ruthenium(0001) carrying a quarter monolayer of oxygen in hcp hollows, (2×2), band of the rock of CH3 bonded to N (mixed with the antisymmetric N-C stretch of CH3 bonded to N; the 2nd highest in wavenumber of 3 such; 12 modes per cell) at the reacting site after the step Hf(NMe2)4 → Hf(NMe2)3* + NMe2*, 1.0 nm² per periodic cell
functional: r2SCAN+rVV10
remark: such values missed their lab check in r2SCAN+rVV10; the product may have lower forms
ν̃_harm of the band's lowest-wavenumber component: 1068 1/cm
max. harmonic freq. in the band: 1153 1/cm

α-cristobalite SiO₂(101) with a single-silanol density of 4.9 nm⁻², band of the antisymmetric deformation of CH3 bonded to Si (6 modes per cell) at the reacting site before the step O-SiMe3* + [AlMe2(OiPr)]2 → O-Al2Me3(OiPr)2* + SiMe4 (earlier: SiMe3(NMe2) binds at O-H and loses NMe2 as HNMe2), 1.6 nm² per periodic cell
functional: r2SCAN+rVV10
remark: such values missed their lab check in r2SCAN+rVV10
ν̃_harm of the band's lowest-wavenumber component: 1434 1/cm
max. harmonic freq. in the band: 1465 1/cm
band position in the harmonic approximation with the electric vector perpendicular to the surface: 1460 1/cm
harmonic vibrational frequency (E ∥ surface): 1449 1/cm

bare Mo(110), band of the antisymmetric deformation of CH3 bonded to C (the higher in wavenumber of 2 such; 2 modes per cell) at the reacting site after the step ZnEt2 → ZnEt* + Et*, 1.1 nm² cell
functional: r2SCAN+rVV10
remark: such values missed their lab check in r2SCAN+rVV10; the product may have lower forms
ν̃_harm of the band's lowest-wavenumber component: 1471 1/cm
max. harmonic freq. in the band: 1481 1/cm

β-Si₃N₄(0001) covered with NH₂ (6.0 nm⁻²) and NH (6.0 nm⁻²), band of the symmetric N-H stretch of weakly hydrogen-bonded NH2 bonded to Si (5 modes per cell) at the reacting site after the step N-H* + MoF6 → N-MoF5* + HF, 1.5 nm² per periodic cell
functional: r2SCAN+rVV10
remark: such values missed their lab check in r2SCAN+rVV10; other bonds also changed, which the equation doesn't show; the product may have lower forms
ν̃_harm of the band's lowest-wavenumber component: 3472 1/cm
max. harmonic freq. in the band: 3542 1/cm
band position in the harmonic approximation with the electric vector perpendicular to the surface: 3499 1/cm
harmonic vibrational frequency (E ∥ surface): 3518 1/cm

surface-hydroxylated α-Al₂O₃(0001) with bridge-bonded OH at an areal density of 15.3 nm⁻², band of the torsion of CH3 bonded to Si (mixed with the skeletal bend at OH bonded to two Al; skeletal bend at Al bonded to six O; 4 modes per cell) at the reacting site before the step O-SiMe3* + Al2Me6 → O-Al2Me5* + SiMe4 (earlier: SiMe3(NMe2) binds at O-H and loses NMe2 as HNMe2), 1.4 nm² per periodic cell
functional: r2SCAN+rVV10
remark: such values missed their lab check in r2SCAN+rVV10; less sure, as it couples to atoms that were held
ν̃_harm of the band's lowest-wavenumber component: 321 1/cm
max. harmonic freq. in the band: 355 1/cm
band position in the harmonic approximation with the electric vector perpendicular to the surface: 330 1/cm
harmonic vibrational frequency (E ∥ surface): 346 1/cm